CCHCHC on O-precovered Rh(211) (5.6 O/nm²), A = 1.07 nm² by r²SCAN+rVV10//rev-vdW-DF2 (remark: the same calculation in rev-vdW-DF2 missed its lab check on clean surfaces; the layer rearranges into a higher form than its reference, and a lower one may exist; the search may have missed a lower arrangement of the layer; the slab's lower magnetic state isn't used) -> formation energy referenced to gas-phase CH4 and H2 4.85 eV, change in adsorption energy relative to the clean surface (positive = weaker binding) 0.84 eV
cyclo-C(CF3)CHC(CF3)OSiO adsorbed on Ir(111) by rev-vdW-DF2 (remark: this method missed its lab check) -> formation energy relative to HF(g), CH4(g), H2O(g), SiH4(g) and H2(g) 6.37 eV